Within HSEsol, Hf6Ni2CO (C2/m) (remark: doubtful: it includes the strain energy of another functional's geometry) is found to have an excess enthalpy over a mechanical mixture of Cmcm Hf3NiC and Cmcm Hf3NiO of -27.87 meV atom⁻¹.